## BN (space group F-43m), interstitial Li, charge +1, no free-carrier scattering, 1e20 defects/cm³
r2SCAN + T-matrix and Boltzmann transport results
remark: this method missed its lab check on dopants that give free carriers; the defect's scattering is probably a little low
suppression of the phonon thermal conductivity at room temperature: 26 %
additional thermal resistivity at room temperature: 0.42 m K/kW

## α-Al2O3 (space group R-3c), H interstitial, defect charge -1, conc. 1E20 cm-3, w/o free-carrier scattering, directional avg.
HSE06 (partly with r2SCAN force constants) + T-matrix and Boltzmann transport results
remark: the same calculation in r2SCAN missed its lab check on dopants that give free carriers; the defect's scattering is probably a little low
suppression of the phonon thermal conductivity at room temperature: 14 %
additional thermal resistivity at room temperature: 4.3 m K/kW

## wurtzite AlN (space group P63mc), Mn substitutional on Al, defect conc. 1E20/cm³, zero charge, 4 unpaired e⁻, directional avg.
r2SCAN + T-matrix and Boltzmann transport results
remark: this method missed its lab check; leaves out scattering by the defect's spin or reorientation
suppression of the phonon thermal conductivity at room temperature: 55 %
additional thermal resistivity at room temperature: 3.5 m K/kW

## cubic AlP, Si substitutional on Al, charge state +1, free-carrier scattering neglected, defect concentration 1 × 10²⁰ cm⁻³
PBEsol (partly with r2SCAN force constants) + T-matrix and Boltzmann transport results
remark: the same calculation in r2SCAN missed its lab check on dopants that give free carriers; the defect's scattering is probably a little low
suppression of the phonon thermal conductivity at room temperature: 12 %
additional thermal resistivity at room temperature: 1.7 m K/kW

## cubic InP (space group F-43m), Co substitutional on In, charge state -1, 3 unpaired electrons, free-carrier scattering neglected, defect concentration 1 × 10²⁰ cm⁻³
PBEsol (partly with r2SCAN force constants) + T-matrix and Boltzmann transport results
remark: the same calculation in r2SCAN missed its lab check on dopants that give free carriers; the defect's scattering is probably a little low; leaves out scattering by the defect's spin or reorientation
suppression of the phonon thermal conductivity at room temperature: 44 %
additional thermal resistivity at room temperature: 15 m K/kW

## B1 MgO, N interstitial, charge state -1, free-carrier scattering neglected, defect concentration 1 × 10²⁰ cm⁻³
r2SCAN + T-matrix and Boltzmann transport results
remark: this method missed its lab check on dopants that give free carriers; the defect's scattering is probably a little low; rough, as an atom is too loosely held to be harmonic
suppression of the phonon thermal conductivity at room temperature: 35 %
additional thermal resistivity at room temperature: 9.9 m K/kW

## cubic In2O3, Li interstitial, charge state +1, free-carrier scattering neglected, defect concentration 1 × 10²⁰ cm⁻³
r2SCAN + T-matrix and Boltzmann transport results
remark: this method missed its lab check on dopants that give free carriers; the defect's scattering is probably a little low
suppression of the phonon thermal conductivity at room temperature: 6.2 %
additional thermal resistivity at room temperature: 4.9 m K/kW

## beta-SiC, Sc substitutional on Si, charge state -1, free-carrier scattering neglected, defect concentration 1 × 10²⁰ cm⁻³
r2SCAN + T-matrix and Boltzmann transport results
remark: this method missed its lab check on dopants that give free carriers; the defect's scattering is probably a little low; may not be converged in the phonon mesh
suppression of the phonon thermal conductivity at room temperature: 49 %
additional thermal resistivity at room temperature: 1.9 m K/kW